First-principles data

* MoSeTe, freestanding sheet, uniaxial ΔL/L_0 = +0.75% along the in-plane direction orthogonal to a shortest lattice vector: DFT (PBE) average electron effective mass 0.59 mₑ
* Ga2SeS (P-6m2), -3.6% biaxial strain in the (0001) plane: rev-vdW-DF2 (remark: doubtful: two programs disagree under rev-vdW-DF2) average electron effective mass 0.41 mₑ
* InScO3 (R32): DFT (PBE) average electron effective mass 0.35 mₑ
* orthorhombic CdCsF2I (Pmmm): DFT (PBEsol) average electron effective mass 0.35 mₑ
* SeBr (Aea2), -0.8% biaxial strain in the (010) plane: rev-vdW-DF2 average electron effective mass 0.65 mₑ
* GeSiO4 (P21/c), +1% uniaxial strain along [010]: RPBE average electron effective mass 0.35 mₑ
* cubic In2Ge2O7 (Fd-3m), +1% isotropic strain within the (110) plane: DFT (PBE) average electron effective mass 0.16 mₑ
* SnHf3O8 (P3m1), +1.6% biaxial strain in the (0001) plane, other dimensions held: DFT-LDA average electron effective mass 1.23 mₑ